Nb3AlC2 in P6_3/mmc, No. 194, plane: (0 0 1), along: 1 0 0 by GGA-PBEsol => ideal shear stress τ_max 13.98 GPa, critical shear strain γc at peak stress 12 %